Computed values

SOGGA run on Cd2SnS2Se (P3m1), (11-20) surface, 4.0 Å thick (remark: doubtful: it includes the strain energy of another functional's geometry) finished: surface energy = 0.26 J/m^2
PBEsol+D3(BJ) run on Mg2GeSiO6 (P2_1/c), (010) surface, 5.0 Å thick (remark: doubtful: it includes the strain energy of another functional's geometry) finished: surface energy = 1.90 J/m^2
PBEsol run on MgAg2GeS4 (I-4), (100) surface, 8.5 Å thick finished: surface energy = 0.63 J/m^2
MACE-MPA-0 (machine-learned potential) run on Sc4FeGa3 (P4/mmm), (110) surface, 11.3 Å film finished: surface energy = 1.30 J/m^2
LDA run on MgY4Te5 (I4/m), (001) surface, 9.1 Å thick (remark: doubtful: it includes the strain energy of another functional's geometry) finished: surface energy = 0.62 J/m^2
HSE06 run on ZrTa5Mo6 (Immm), (001) surface, 13.6 Å thick (remark: doubtful: it includes the strain energy of another functional's geometry) finished: surface energy = 2.95 J/m^2
PET-OMAD-S (machine-learned potential) run on SrMg2AuGa (I4mm), (100) surface, 4.4 Å film finished: surface energy = 0.76 J/m^2
PET-OMat-S (machine-learned potential) run on SrCuAs (P-6m2), (11-20) surface, 6.2 Å thick finished: surface energy = 0.84 J/m^2
HSE06 run on SrInClBr2 (P2_1/m), (010) surface, 7.1 Å thick finished: surface energy = 0.17 J/m^2
MACE-MPA-0 (machine-learned potential) run on CrIr3 (Pm-3m), (111) surface, 8.7 Å thick finished: surface energy = 2.45 J/m^2
rev-vdW-DF2 run on BaAu2P4 (Fddd), (100) surface, 4.9 Å thick (remark: doubtful: it includes the strain energy of another functional's geometry) finished: surface energy = 0.93 J/m^2
PET-OMAD-S (machine-learned potential) run on Hf3C2N (P-3m1), (10-10) surface, 11.2 Å thick finished: surface energy = 3.95 J/m^2
r²SCAN+D4 run on GaAlP2 (R-3m), (0001) surface, 12.9 Å thick finished: surface energy = 1.74 J/m^2
PBEsol run on Sc2PBi (R3m), (11-20) surface, 3.7 Å thick finished: surface energy = 1.00 J/m^2
HSE06 run on CuAuSn (F-43m), (110) surface, 10.7 Å film (remark: doubtful: it includes the strain energy of another functional's geometry) finished: surface energy = 0.77 J/m^2
PBEsol run on CoNiAs (P-62m), (10-10) surface, 10.4 Å film finished: surface energy = 1.66 J/m^2
LDA run on PuRu (Pm-3m), (110) surface, 9.4 Å thick (remark: doubtful: it includes the strain energy of another functional's geometry) finished: surface energy = 1.45 J/m^2
r2SCAN run on Ca3SnSe4 (P4/mmm), (110) surface, 11.8 Å thick finished: surface energy = 0.36 J/m^2
PET-MAD-S 1.6 (machine-learned potential) run on Pb3CdS4 (Imm2), (100) surface, 6.1 Å thick finished: surface energy = 0.63 J/m^2
HSE06 run on Sc2PdSi2 (P4/mbm), (100) surface, 12.6 Å film (remark: doubtful: it includes the strain energy of another functional's geometry) finished: surface energy = 1.71 J/m^2
PBEsol run on MnTiF6 (Fm-3m), (001) surface, 4.0 Å film finished: surface energy = 0.33 J/m^2
r2SCAN run on FrSnTe3 (P-1), (001) surface, 7.1 Å thick finished: surface energy = 0.22 J/m^2
PBEsol run on MgCd2S2Se (Imm2), (100) surface, 6.2 Å film finished: surface energy = 0.49 J/m^2
r2SCAN run on Li2HgHF6 (C2/m), (100) surface, 5.6 Å thick finished: surface energy = 0.27 J/m^2
r²SCAN+SOC run on CaMgBi (I4/mmm), (100) surface, 9.0 Å film (remark: doubtful: it includes the strain energy of another functional's geometry) finished: surface energy = 0.74 J/m^2
PBEsol run on KZnSb (P-6m2), (11-20) surface, 11.2 Å thick finished: surface energy = 0.48 J/m^2
HSE12 run on Zr2Ru3PdSi3 (Amm2), (110) surface, 5.3 Å thick (remark: doubtful: it includes the strain energy of another functional's geometry) finished: surface energy = 2.23 J/m^2
r²SCAN+D3(BJ) run on Cs2K2OsO4 (C2/m), (010) surface, 9.6 Å thick (remark: doubtful: it includes the strain energy of another functional's geometry) finished: surface energy = 0.59 J/m^2
HSE06 run on WCr3Al2C2 (P3m1), (11-20) surface, 7.2 Å thick (remark: doubtful: it includes the strain energy of another functional's geometry) finished: surface energy = 1.50 J/m^2
PBEsol run on Zr6N5O (C2/m), (010) surface, 9.7 Å thick finished: surface energy = 3.14 J/m^2
LDA run on MoCr (Pm-3m), (110) surface, 12.7 Å film (remark: doubtful: it includes the strain energy of another functional's geometry) finished: surface energy = 3.41 J/m^2
PBEsol run on ScHfZn2 (P4/mmm), (110) surface, 4.6 Å thick finished: surface energy = 1.72 J/m^2